DFT results

- β-germanium(IV) nitride, under biaxial strain of -1.2% in the (0001) plane: PET-OMAD-S (machine-learned potential) volume 12.1 A^3/atom
- InGaSe₂ (space group P6̄m2): PET-OMAD-S+D3(BJ) (machine-learned potential) volume 25.1 A^3/atom